Compound	System	Theory	Remark	Isotropic hyperfine parameter a for ²⁷Al [MHz]	Axial hyperfine coupling constant b of ²⁷Al with A∥ = a + 2b [MHz]
AlN	substitutional C on the Al site, charge +2, spin 1/2, about Cs symmetry, nucleus: Al with 4 N at 1.87 to 1.90 Å, 1.9 Å from the atom with the most spin	HSE	the isotropic part lacks core polarization	-24.9	1.43